DFT results

Within GGA-PBE, LiTaIrIn (#216) is found to have a heat of formation of -0.40 eV atom⁻¹.
Within r²SCAN, LiYZrO4 (#13) is found to have a heat of formation of -3.44 eV atom⁻¹.
Within r²SCAN+U, La2FeRhO6 (#148) is found to have a heat of formation of -2.66 eV atom⁻¹.
KCaAs (#194) was studied in r²SCAN, where its heat of formation equals -0.94 eV atom⁻¹.
Within GGA-PBE, Tm2RhSn2 (#12) is found to have a heat of formation of -0.78 eV atom⁻¹.
Ca2MnPoO6 (#11) was studied in r²SCAN+U, where its heat of formation equals -2.22 eV atom⁻¹.
Within GGA-PBE, Mo2Ni4As3 (#38) (spin-paired calculation) is found to have a heat of formation of -0.20 eV atom⁻¹.
Within PBE0, ZrPtSn (F-43m) is found to have a heat of formation of -1.27 eV atom⁻¹.
Within r²SCAN+rVV10, CsCu3I4 (#3) is found to have a heat of formation of -0.56 eV atom⁻¹.
Within r²SCANh, RaAlGeH (P3m1) is found to have a heat of formation of -0.56 eV atom⁻¹.
Within LDA, LuCo2Al (#225) is found to have a heat of formation of -0.43 eV atom⁻¹.
rocksalt indium antimonide was studied in r²SCAN, where its heat of formation equals -0.05 eV atom⁻¹. When InSb (cubic, F-43m) is measured, the formation enthalpy is -30.5 kJ/mol (298 K).